Simulation summary

compound	space group	system	functional	remark	log₁₀ cv for 50% Br trapping at 100 °C (cv in vacancies per host atom)	log₁₀ cv for 50% Br trapping at 400 °C (cv in vacancies per host atom)	log₁₀ cv for 50% Br trapping at 800 °C (cv in vacancies per host atom)
dinickel silicide	Pnma, #62	Br bound to the Si vacancy	RPBE on rescaled r2SCAN geometries	not checked against measurements; the whole cell distorts with the interstitial, so it may depend much on the cell's size; the small cell strains the interstitial, raising its energy	-61.3	-34.0	-21.4
trinickel aluminide	Pm-3m, #221	Br bound to the Ni vacancy	RPBE on rescaled r2SCAN geometries	not checked against measurements; run without spin, though r2SCAN would give the crystal moments; the small cell strains the interstitial, raising its energy	-57.3	-32.1	-20.5
platinum	Fm-3m, #225	Br–vacancy complex	RPBE on rescaled r2SCAN geometries	not checked against measurements; run without spin, though r2SCAN would give the crystal moments; the small cell strains the interstitial, raising its energy	-58.2	-33.0	-21.4